At the LDA level, CaO (-0.8% uniaxial strain along [110]) shows a strain energy per atom of 0.547 meV/atom and a uniaxial tensile stress (negative in compression) of -1.682 GPa.
According to HISS+SOC, Sc2Te2S (C2/c) has a ΔE_mix vs. C2/c Sc2S3 and C2/c Sc2Te3 of 68.79 meV/atom.
According to PBEsol+DMFT, Ta3Mn (#123) has a maximum long-time d-shell magnetic moment in the paramagnetic phase of 0.424 μB, a largest instantaneous d-electron local moment of 2.025 μB and an effective mass enhancement of 1.215.
According to r²SCAN, TaTi5C3N3 (P4mm) has a density of states within about 0.4 eV of the Fermi energy of 0.321 states/eV per atom.